[r2SCAN+SOC] tetragonal TiMn3Pt12 (P4/mmm, tetragonal): magnetocrystalline anisotropy energy per unit volume = -0.21 MJ/m³, anisotropy energy E_ani = -0.10 meV per magnetic atom
[r2SCAN] orthorhombic NiCo3Cr8S16 (Pmm2, orthorhombic): Ni atomic magnetic moment μ(Ni) = -1.33 Bohr magnetons
[r2SCAN] Co–P glass (81 at.% Co and 19 at.% P) (remark: a learned potential made the glass): modulus of elasticity in tension = 144.012 GPa
[r2SCAN shifted to the HSE06 gap] orthorhombic CsAlH2 (Cmcm, orthorhombic): α at 589 nm (direct transitions only) = 12 per μm
[HSE06+SOC] GaTe (R-3m): undoped conductivity σ divided by scattering time τ at 300 K = 2.2e-06 ×10¹⁸ per Ω m s
[r2SCAN+SOC] triclinic C24H24MnN6O4 (P-1, triclinic): magnetocrystalline anisotropy energy per unit volume = 0.0070 MJ/m³, anisotropy energy E_ani = 0.023 meV per magnetic atom
[r2SCAN+SOC] cinnabar-type HgSe (P3221, trigonal), electrons as charge carriers (remark: The undoped crystal's own electrons and holes change the coefficient by 10 μV/K or more up to 10¹⁸ per cm³ at 900 K, and the second set's often at heavier doping and lower temperature too. Those values hang on the gap, and on giving electrons and holes the same relaxation time. r2SCAN usually makes a gap too narrow. HSE06 gives these bands a gap of 1.40 eV): (PF/τ)_max (900 K, abs(S) ≥ 100 μV/K) = 38 ×10¹⁰ W/(m K² s)
[r2SCAN] tetragonal Zr10IrSb5 (I422, tetragonal): EFG Vzz (Ir) = 19.9 ×10²¹ V/m², asymmetry parameter of the electric field gradient at Ir = 0.00, abs(CQ) for Ir = 393 MHz, highest pure quadrupole resonance frequency of iridium = 196 MHz
[r2SCAN+SOC] CrPd6Ag (P4/mmm): magnetocrystalline anisotropy energy per unit volume = -0.55 MJ/m³, anisotropy energy E_ani = -0.41 meV per magnetic atom
[r2SCAN] hexagonal CsCa(CO3)F (P-62m, hexagonal), temp. 300 K: κph ∥ c = 2.6 W/mK
[r2SCAN+rVV10] Na2CaIrCl8 (P2/m): EFG Vzz (Ir) = -31.6 ×10²¹ V/m², asymmetry parameter of the electric field gradient at Ir = 0.26, abs(CQ) for Ir = 623 MHz, highest pure quadrupole resonance frequency of iridium = 315 MHz
[r2SCAN+rVV10 with HSE06 band edges] GaSb (110)/rhombohedral GeTe (11-20) heterojunction (remark: this method missed its lab check): VBO (GaSb relative to GeTe) = -0.04 eV, CBO (GaSb relative to GeTe) = -0.03 eV
[r2SCAN+SOC] tetragonal MgV4Ir5 (P4/mmm, tetragonal): magnetocrystalline anisotropy energy per unit volume = 2.15 MJ/m³, anisotropy energy E_ani = 0.47 meV per magnetic atom
[r2SCAN+SOC] LaMnSb2 (P4/nmm): orbital moment of La for c-axis magnetisation = 0.011 Bohr magnetons, orbital moment of Mn for c-axis magnetisation = 0.020 Bohr magnetons, orbital moment of La for a-axis magnetisation = -0.003 Bohr magnetons, orbital moment of Mn for a-axis magnetisation = 0.027 Bohr magnetons
[HSE06+SOC] monoclinic PaCl5 (C2/c, monoclinic), electrons as charge carriers (remark: The electrons are so heavy that they may hop rather than move in bands, which the calculation assumes): peak τ-scaled power factor σS²/τ at 300 K = 11 ×10¹⁰ W/(m K² s), peak τ-scaled power factor σS²/τ at 600 K = 7.5 ×10¹⁰ W/(m K² s), peak τ-scaled power factor σS²/τ at 900 K = 5.7 ×10¹⁰ W/(m K² s)
[r2SCAN] monoclinic RbGaCr2O8 (C2/m, monoclinic), temp. 300 K: % of heat-carrying phonon scattering from 4ph processes = 11, wave-like tunneling share of κL in percent = 18
[r2SCAN with HSE06 band edges] Bi7Nb3O18 (P1), interstitial O, in the growth that favours it most (remark: further charges may be stable): formation energy for EF in the middle of the band gap = 0.86 eV
[r2SCAN+SOC] monoclinic TlSbP2S6 (P21, monoclinic): intrinsic conductivity per unit relaxation time (σ/τ) along the best-conducting principal axis at T = 900 K = 2e-05 ×10¹⁸ per Ω m s, undoped σ/τ along the second-best conducting axis at 900 K = 2e-05 ×10¹⁸ per Ω m s, undoped σ/τ along the least conducting axis at 900 K = 1.7e-05 ×10¹⁸ per Ω m s
[r2SCAN with HSE06 band edges] tetragonal Er2Ge2O7 (P41212, tetragonal), O self-interstitial (remark: further charges may be stable): zero-phonon transition energy for electron capture by the q = 0 defect = 3.01 eV
[r2SCAN] CaBi2O6 (P42/mnm), (100) surface, ending in O over 2 O and CaBi2: E_vac − EF = 4.61 eV
[HSE06+SOC] monoclinic Y3SbO3 (C2/m, monoclinic): intrinsic Seebeck coefficient along the second most conductive axis at 600 K = -22 μV/K
[r2SCAN] monoclinic Y4FeAu (C2/c, monoclinic), 197Au Mössbauer resonance: Mössbauer quadrupole splitting of gold = 0.75 mm/s, EFG Vzz (Au) = 6.24 ×10²¹ V/m², asymmetry parameter of the electric field gradient at Au = 0.92
[r2SCAN] perovskite BiInO3 (Pna21, orthorhombic), neutral In vacancy, In-rich regime (remark: ends as Bi on In's site beside a vacancy of Bi): defect formation enthalpy ΔHf = 6.08 eV
[r2SCAN] monoclinic Zr3CoP2 (P21/m, monoclinic): unscreened plasma frequency = 2.04 eV, vF,rms = 2.42 ×10⁵ m/s, figure of merit ρ0λ = 30.1 ×10⁻¹⁶ Ω m², lowest plasma frequency ωp = 1.47 eV, Drude plasma energy (maximum over directions) = 2.75 eV, best-axis ρλ = 17.5 ×10⁻¹⁶ Ω m²
[MS2] spinel Sn3N4 (Fd-3m, cubic): rigidity modulus μ of the isotropic aggregate = 99.8 GPa, effective isotropic Young modulus Y = 253 GPa, polycrystalline Poisson's ratio ν = 0.268, elastic tensor component C11 = 270 GPa, elastic tensor component C12 = 137 GPa, elastic tensor component C13 = 137 GPa; vs measured: shear modulus 64 GPa (γ, spinel, nanoindentation)
[r2SCAN] monoclinic NaReBr6 (C2/m, monoclinic): magnon stiffness = 414 meV Å², exchange constant A = 1.4 pJ/m
[r2SCAN+rVV10 with HSE06 band edges] Pbcn Mo2C(010) on Pnma YScO3(110) (remark: this method failed a lab check: a barrier's change between two metals on one substrate): φBn = 2.32 eV, φBp = 3.97 eV
[HSE06] orthorhombic CsYb2F7 (Cmmm, orthorhombic): calculated VBM–CBM gap = 6.47 eV
[r2SCAN+SOC] MgPtIrO6 (P-31c): magnetocrystalline anisotropy energy per unit volume = 5.41 MJ/m³, anisotropy energy E_ani = 3.4 meV per magnetic atom
[r2SCAN+U shifted to the HSE06 gap] trigonal MnIn(BF4)2 (P-3m1, trigonal): α at 589 nm (direct transitions only) = 17 per μm
[r2SCAN] Rb2CaPd3F12 (P-1): magnetic moment per atom = 0.00 μB per atom
[r2SCAN+rVV10] monoclinic HgMnGa4Se8 (C2, monoclinic): EFG Vzz (Hg) = 2.57 ×10²¹ V/m², asymmetry parameter of the electric field gradient at Hg = 0.26, abs(CQ) for Hg = 24.1 MHz, highest pure quadrupole resonance frequency of mercury = 12.2 MHz